{"formula": "amorphous HfO2 with 6.7 OH per nm²", "case": "reaction Ta(NMe2)5 → Ta(NMe2)4* + NMe2* (with one of the surface's OH pulled off it and onto the Ta, so that the unit has no bond to the surface; Ta(NMe2)5 = pentakis(dimethylamido)tantalum), 1.19 nm² cell", "xc": "r2SCAN+rVV10", "remark": "this method missed its lab check on barriers; one patch of a glass that a learned potential made", "ETS − E(separated reactants) [eV]": -0.32}